At the B3LYP-D4/C-PCM level, the second transition state in the aqueous cleavage of the Si-O bond of Si(CH3)(OH)2-OSiH3 (a cluster model of a low-k organosilicate) by HF2⁻ (2 further explicit waters, etchant at 1 mol/L, associative path; at this point: Si-O breaks and H transfer) shows a silicon–oxygen separation along the bond to the leaving group of 1.977 Å and a magnitude of the imaginary frequency ν‡ of 118 cm-1.
According to B3LYP-D4/C-PCM, the intermediate in the aqueous cleavage of the Si-O bond of Si(CH3)(OH)2-OSiH3 (a cluster model of a low-k organosilicate) by F⁻ (6 further explicit waters, etchant at 1 mol/L, associative path; at this point: adduct) has a silicon–oxygen separation along the bond to the leaving group of 1.806 Å, a new Si–F bond length of 1.776 Å and an angle between the newly formed bond and the leaving-group bond of 172 °.
According to B3LYP-D4/C-PCM, the fourth transition state in the aqueous cleavage of the Si-O bond of SiF3-OZr(OH)3 (a cluster model of a silicate of Zr) by F⁻ (3 further explicit waters, etchant at 1 mol/L, associative path; at this point: Si-O breaks) has a silicon–oxygen separation along the bond to the leaving group of 2.922 Å and a magnitude of the imaginary frequency ν‡ of 94 cm-1.
According to B3LYP-D4/C-PCM, the third intermediate in the aqueous cleavage of the Si-O bond of Si(OH)2-O in the ring Si(OH)2O(SiH2O)3 (a cluster model of SiO2) by HF (3 further explicit waters, etchant at 1 mol/L, associative path; at this point: adduct) has a silicon–oxygen separation along the bond to the leaving group of 1.955 Å, a new Si–F bond length of 1.683 Å and an angle between the newly formed bond and the leaving-group bond of 176 °.